Computed values

## In-Ga-O in the amorphous phase (In:Ga at. ratio 3:1), In atom (bonded to 6 O at 2.07 to 2.39 Å), defect-free, melt-quenched sample 1
HSE06 on r2SCAN geometries results
remark: such values missed their lab check, which had only other elements; a learned potential made the glass
C_Q(¹¹⁵In): -267 MHz

## In-Zn-O in the amorphous phase (In:Zn at. ratio 1:5), In atom (bonded to 5 O; 3.39 Å from the defect) at an O vacancy holding one H (charge +1; as H on metal; the missing O was bonded to 3 In; nearest metals In at 2.1 Å, In at 2.2 Å, In at 2.9 Å, In at 3.5 Å and Zn at 3.6 Å)
HSE06 on r2SCAN geometries results
remark: such values missed their lab check, which had only other elements; a learned potential made the glass
C_Q(¹¹⁵In): 260 MHz